First-principles data

At the WC level, tetragonal Cr2IrRh (P4/mmm, tetragonal) (remark: doubtful: it includes the strain energy of another functional's geometry) shows an energy of mixing from CrRh and CrIr in the P4/mmm structure of -4.971 meV/atom.